| formula | symmetry | system | method | remark | highest-frequency Γ mode without LO–TO splitting [cm⁻¹] |
|---|---|---|---|---|---|
| GeTe2 (germanium ditelluride) | Fdd2 | (001) in-plane biaxial strain of +1.5% | PET-OMat-S+D3(BJ) (machine-learned potential) | without LO-TO splitting | 247 |
| Na2TlNbO4 | I-42m | - | GAM | without LO-TO splitting | 767 |